| formula | space group | case | method | remark | result |
|---|---|---|---|---|---|
| cubic Cs3Sb | Fm-3m | -3% uniaxial strain along [110] | DFT (r2SCAN) | - | energy difference ΔE with respect to the unstrained lattice 1.568 meV/atom; σ (uniaxial, tension positive) -0.325 GPa |
| Rh2O3(II)-type In2O3 | - | -3.6% uniaxial strain along [001] | DFT (PBEsol) | - | energy difference ΔE with respect to the unstrained lattice 10.17 meV/atom; σ (uniaxial, tension positive) -7.034 GPa |
| PbSi3C4 | P3m1 | +0.75% uniaxial strain along [11-20] | GFN1-xTB (tight binding) | - | energy difference ΔE with respect to the unstrained lattice 0.645 meV/atom; σ (uniaxial, tension positive) 2.189 GPa |
| NbW3S7Se | Pm | -2% biaxial strain in the (001) plane | PBE+D3(BJ) | - | energy difference ΔE with respect to the unstrained lattice 12.88 meV/atom; average of the two in-plane principal stresses (tension taken as positive) -5.899 GPa |
| MgZn3Sn2Si2N8 | C2 | -1.2% uniaxial strain along [100] | PET-OMAD-S+D3(BJ) (machine-learned potential) | - | energy difference ΔE with respect to the unstrained lattice 1.029 meV/atom; σ (uniaxial, tension positive) -2.384 GPa |
| LiSbS2 | R-3m | +2% uniaxial strain along [11-20], other dimensions held | PET-OMat-S+D3(BJ) (machine-learned potential) | - | energy difference ΔE with respect to the unstrained lattice 2.304 meV/atom; σ (uniaxial, tension positive) 1.880 GPa |
| half-Heusler NbCoSn | - | +1.5% biaxial strain in the (001) plane, other dimensions held | DFT (PBEsol) | - | energy difference ΔE with respect to the unstrained lattice 9.039 meV/atom; average of the two in-plane principal stresses (tension taken as positive) 5.796 GPa |
| In2Ga5As7 | P1 | +2.4% biaxial strain in the (100) plane, other dimensions held | DFT (PBE) | doubtful: it relaxed to a cell whose proportions differ from the given one's by over 8% | energy difference ΔE with respect to the unstrained lattice 11.28 meV/atom; average of the two in-plane principal stresses (tension taken as positive) 2.909 GPa |
| BAs | P63/mmc | +1.5% biaxial strain in the (0001) plane | GFN1-xTB (tight binding) | - | energy difference ΔE with respect to the unstrained lattice 12.62 meV/atom; average of the two in-plane principal stresses (tension taken as positive) 7.526 GPa |
| Ta2Nb2AsP3 | C2 | +2% uniaxial strain along [100], other dimensions held | PET-OMat-S (machine-learned potential) | - | energy difference ΔE with respect to the unstrained lattice 8.138 meV/atom; σ (uniaxial, tension positive) 7.664 GPa |
| Hf3ZrTi2N6 | P-1 | +1.6% biaxial strain in the (001) plane, other dimensions held | PET-OMat-S (machine-learned potential) | - | energy difference ΔE with respect to the unstrained lattice 9.598 meV/atom; average of the two in-plane principal stresses (tension taken as positive) 8.337 GPa |
| CdZn3S2Se2 | R3m | +1.2% biaxial strain in the (11-20) plane | r2SCAN+D3(BJ) | - | energy difference ΔE with respect to the unstrained lattice 2.442 meV/atom; average of the two in-plane principal stresses (tension taken as positive) 1.463 GPa |
| GeSi2O6 | C2 | -1.2% biaxial strain in the (001) plane | rigid-ion Morse (force field) | - | energy difference ΔE with respect to the unstrained lattice 0.925 meV/atom; average of the two in-plane principal stresses (tension taken as positive) -0.919 GPa |
| Cd3Ga2O6 | R3m | -1.5% uniaxial strain along [11-20] | DFT (PBE) | - | energy difference ΔE with respect to the unstrained lattice 0.325 meV/atom; σ (uniaxial, tension positive) -0.577 GPa |
| Zn2SSe | Pmn2_1 | -0.8% biaxial strain in the (010) plane | vdW-DF-cx | - | energy difference ΔE with respect to the unstrained lattice 1.099 meV/atom; average of the two in-plane principal stresses (tension taken as positive) -1.021 GPa |
| K2PtH4 | I4/mmm | -2.4% uniaxial strain along [100] | DFT (PBEsol) | - | energy difference ΔE with respect to the unstrained lattice 0.776 meV/atom; σ (uniaxial, tension positive) -0.493 GPa |
| InS | I4/mcm | +2.25% uniaxial strain along [110], other dimensions held | DFT (PBEsol) | - | energy difference ΔE with respect to the unstrained lattice 1.532 meV/atom; σ (uniaxial, tension positive) 0.941 GPa |
| Ga5P4As | R3m | +1.6% uniaxial strain along [1-100], other dimensions held | SevenNet-l3i5 (machine-learned potential) | - | energy difference ΔE with respect to the unstrained lattice 2.121 meV/atom; σ (uniaxial, tension positive) 1.970 GPa |
| Ga3AlO6 | Cm | +2.4% uniaxial strain along [100] | CHGNet 0.3.0 (machine-learned potential) | - | energy difference ΔE with respect to the unstrained lattice 2.214 meV/atom; σ (uniaxial, tension positive) 2.786 GPa |
| MgInAlO4 | R3m | +2.4% uniaxial strain along [0001], other dimensions held | SevenNet-l3i5 (machine-learned potential) | - | energy difference ΔE with respect to the unstrained lattice 4.957 meV/atom; σ (uniaxial, tension positive) 5.661 GPa |
| Si-XII | - | +2% biaxial strain in the (0001) plane, other dimensions held | spline MEAM (force field) | doubtful: the cells may differ in a second way, such as a distortion that only some of them made, so their differences needn't come from the stated change | energy difference ΔE with respect to the unstrained lattice 88.00 meV/atom; average of the two in-plane principal stresses (tension taken as positive) 1.317 GPa |
| Sr2IrVO6 | I4/m | +2% biaxial strain in the (110) plane | DFT (PBE) | - | energy difference ΔE with respect to the unstrained lattice 8.232 meV/atom; average of the two in-plane principal stresses (tension taken as positive) 5.561 GPa |
| ZnSnBr6 | - | freestanding sheet, +2% biaxial strain in its plane | RPBE+D3 | - | energy difference ΔE with respect to the unstrained lattice 3.457 meV/atom; avg. in-plane σ_2D (tension > 0) 0.597 N/m |
| wurtzite SiC | - | +3.38% shear strain between [0001] and [1-100] | GFN1-xTB (tight binding) | - | energy difference ΔE with respect to the unstrained lattice 4.327 meV/atom; stress in shear 3.619 GPa |
| K2Hf2O5 | Pnna | -1.5% biaxial strain in the (001) plane | DFT (PBEsol) | - | energy difference ΔE with respect to the unstrained lattice 4.907 meV/atom; average of the two in-plane principal stresses (tension taken as positive) -3.391 GPa |
| In5AlSb6 | Cm | -0.75% uniaxial strain along [010] | DFT (PBE) | - | energy difference ΔE with respect to the unstrained lattice 0.256 meV/atom; σ (uniaxial, tension positive) -0.367 GPa |
| PdNiGeSi | Pmn2_1 | +0.8% biaxial strain in the (001) plane | CHGNet 0.3.0 (machine-learned potential) | - | energy difference ΔE with respect to the unstrained lattice 0.391 meV/atom; average of the two in-plane principal stresses (tension taken as positive) 0.478 GPa |
| CSi3 | R3m | -2.4% biaxial strain in the (0001) plane | MACE-MPA-0 (machine-learned potential) | - | energy difference ΔE with respect to the unstrained lattice 4.352 meV/atom; average of the two in-plane principal stresses (tension taken as positive) -1.686 GPa |
| GeSi2N4 | Cc | +0.8% uniaxial strain along [100] | DFT (PBE) | - | energy difference ΔE with respect to the unstrained lattice 0.421 meV/atom; σ (uniaxial, tension positive) 1.716 GPa |
| Mg4HfTiO8 | P222_1 | +0.8% biaxial strain in the (001) plane | DFT (PBEsol) | - | energy difference ΔE with respect to the unstrained lattice 0.772 meV/atom; average of the two in-plane principal stresses (tension taken as positive) 1.559 GPa |
| wurtzite AlSb | P6_3mc | +1.5% biaxial strain in the (0001) plane, other dimensions held | PBE+D3(BJ) | - | energy difference ΔE with respect to the unstrained lattice 5.275 meV/atom; average of the two in-plane principal stresses (tension taken as positive) 1.863 GPa |
| LaYAl2O6 | R32 | +5.4% shear strain between [1-100] and [0001] | DFT (PBE) | - | energy difference ΔE with respect to the unstrained lattice 7.611 meV/atom; stress in shear 5.087 GPa |